Calculations on the (211) surface plane of L12 InPt3 (No. 221) with r2SCAN meta-GGA yield a surface energy of 1.6 J/m2. Calculations on the (100) surface plane of lanthanum gadolinium oxide (La3GdO) (No. 221) with r2SCAN meta-GGA yield a surface energy of 0.8 J/m2. With r2SCAN+rVV10, we obtain for the (100) surface plane of O7P4Se (No. 2) a surface energy of 0.1 J/m2. Calculations on the (111) surface plane of Heusler Co2FeGe (No. 225) with r2SCAN meta-GGA yield a surface energy of 2.4 J/m2.